1. SrCuScTe3 [Cmcm]: DFT (r2SCAN) calculated direct band gap 0.76 eV
2. zircon-type CaCrO4(100) with a fcc Pt(111) overlayer: r2SCAN+rVV10 with HSE06 band edges (remark: this method failed a lab check: a barrier's change between two metals on one substrate) n-type Schottky barrier 0.370 eV, p-type Schottky barrier 3.19 eV
3. Pnma Sb2S3(100) on P63mc GaN(11-20): r2SCAN+rVV10 ideal work of separation (W_sep) 0.995 J m-2, closest atomic contact across the interface 2.15 Å, interface dipole 0.258 eV
4. monoclinic Ga2O3(100) covered by cubic GaSb(100): r2SCAN+rVV10 ideal work of separation (W_sep) 0.610 J m-2, closest atomic contact across the interface 2.01 Å, interface dipole 0.210 eV
5. cubic ScPd3(110) covered by bcc Na(110), lattice match 3: r2SCAN+rVV10 ideal work of separation (W_sep) 1.72 J m-2, closest atomic contact across the interface 2.78 Å, contact potential difference -1.58 eV
6. Cd2Sn2Sb3N [C2]: DFT (r2SCAN) ρ 6.07 g/cm^3, formation energy ΔEcp relative to the most competing phases 146 meV per atom, E_coh 2.56 eV/atom, electronic DOS g(EF) 0.01 per eV per atom
7. orthorhombic YF3(010) with an orthorhombic Ti3B4(001) overlayer: r2SCAN+rVV10 with HSE06 band edges (remark: this method failed a lab check: a barrier's change between two metals on one substrate) n-type Schottky barrier 2.47 eV, p-type Schottky barrier 7.84 eV
8. Fm-3m CaF2(111) on P42/m La2Pd2O5(100): r2SCAN+rVV10 with HSE06 band edges ΔEv (CaF2 relative to La2Pd2O5) -4.41 eV, ΔEc (CaF2 relative to La2Pd2O5) 2.22 eV
9. ferroelectric orthorhombic HfO2(210) with a rhombohedral PdCoO2(0001) overlayer: r2SCAN+rVV10 with HSE06 band edges (remark: this method failed a lab check: a barrier's change between two metals on one substrate) n-type Schottky barrier 2.48 eV, p-type Schottky barrier 3.57 eV
10. InxGa1−xSb (x = 0.125)/In0.3125Ga0.6875As0.25Sb0.75 interface, (001) orientation, at the in-plane lattice constant of InP0.75Sb0.25: HSE06 + spin-orbit coupling ΔEc (In0.3125Ga0.6875As0.25Sb0.75 relative to In0.125Ga0.875Sb) -0.276 eV, ΔEv (In0.125Ga0.875Sb relative to In0.3125Ga0.6875As0.25Sb0.75) 0.0913 eV, calculated band gap Eg of In0.125Ga0.875Sb 0.482 eV, calculated band gap Eg of In0.3125Ga0.6875As0.25Sb0.75 0.298 eV
11. Zn0.1875Cd0.8125Se/Zn0.125Cd0.5Mg0.375S0.875Te0.125 on Zn0.25Cd0.75Se(001): HSE06 + spin-orbit coupling ΔEc (Zn0.125Cd0.5Mg0.375S0.875Te0.125 relative to Zn0.1875Cd0.8125Se) 0.511 eV, ΔEv (Zn0.1875Cd0.8125Se relative to Zn0.125Cd0.5Mg0.375S0.875Te0.125) 0.242 eV, calculated band gap Eg of Zn0.1875Cd0.8125Se 1.49 eV, calculated band gap Eg of Zn0.125Cd0.5Mg0.375S0.875Te0.125 2.24 eV
12. monoclinic Ga2O3(100) covered by chalcopyrite AgGaTe2(103): r2SCAN+rVV10 ideal work of separation (W_sep) 0.290 J m-2, closest atomic contact across the interface 2.40 Å, interface dipole -0.233 eV
13. Fm-3m Au(100) on Fd-3m Ge(100): r2SCAN+rVV10 with HSE06 band edges (remark: this method failed a lab check: a barrier's change between two metals on one substrate) n-type Schottky barrier 0.639 eV, p-type Schottky barrier 0.0321 eV; vs experiment: Au on Ge: Schottky barrier for electrons = 0.59 eV (300 K), Schottky barrier for holes = 0.07 eV
14. Fm-3m HfN(100) on I4/mcm Cr5B3(101): r2SCAN+rVV10 ideal work of separation (W_sep) 3.59 J m-2, closest atomic contact across the interface 1.60 Å, contact potential difference -2.65 eV
15. cubic HfO2(110) covered by tetragonal MoO2(101), lattice match 2: r2SCAN+rVV10 (remark: this method failed a lab check: work of separation) ideal work of separation (W_sep) 1.97 J m-2
16. tetragonal SnO2(100) covered by tetragonal Na2HgO2(110), lattice match 3: r2SCAN+rVV10 ideal work of separation (W_sep) 0.740 J m-2, closest atomic contact across the interface 2.06 Å, interface dipole -1.67 eV